## NaCoMoO5H (#9)
PBE0 results
PBE0 band gap: 4.41 eV

## HgBaO2 (#194)
PBE0 results
PBE0 band gap: 4.60 eV

## EuLiF3 (#62)
PBE0 results
PBE0 band gap: 4.60 eV

## CaH5B (#31)
PBE0 results
PBE0 band gap: 5.02 eV

## chalcopyrite GaCuSe2
PBE0 results
PBE0 band gap: 2.01 eV
observed: band gap = 1.68 eV (chalcopyrite)

## Sr4LiB3N6 (#229)
PBE0 results
PBE0 band gap: 3.91 eV

## KOH·3H2O (#35)
PBE0 results
PBE0 band gap: 7.05 eV

## BeCaH4 (#88)
PBE0 results
PBE0 band gap: 4.72 eV

## Mg2GeO4 (#227)
PBE0 results
PBE0 band gap: 5.96 eV
observed: Mg2GeO4 (spinel, Fd-3m): optical gap = 5.1 eV (film, spectroscopic ellipsometry)

## Co3O4 (#82)
PBE0 results
PBE0 band gap: 3.05 eV

## P3N3Br4Cl4 (#8)
PBE0 results
PBE0 band gap: 4.53 eV

## Ga3RbS5 (#24)
PBE0 results
PBE0 band gap: 3.84 eV

## Li2CoSiO4 (I-4)
PBE0 results
PBE0 band gap: 5.63 eV

## CrAsO4 (#109)
PBE0 results
PBE0 band gap: 2.84 eV

## MnLiO2 (#88)
PBE0 results
PBE0 band gap: 3.72 eV

## antifluorite ReK2Cl6 (#225)
PBE0 results
PBE0 band gap: 3.49 eV